Calculated properties

Calculations on the reaction PH3(g) + Cl* → PH2* + HCl(g) (exchange with a surface group; the molecule's H atom bonds to the surface group's Cl atom, and the rest of the molecule stays on the surface) at a surface Ga atom on otherwise clean GaSb(110) surface (a neighbouring Sb bears H, 1.58 nm² cell) with r²SCAN+rVV10 (remark: the saddle may be that of another motion) yield a Bader net atomic charge on the reacting Ga atom, transition state of 0.44 e, a Bader net atomic charge on the reacting Cl atom, transition state of -0.36 e, a Bader net atomic charge on the reacting P atom, transition state of 0.70 e and a Bader net atomic charge on the reacting H atom, transition state of 0.34 e.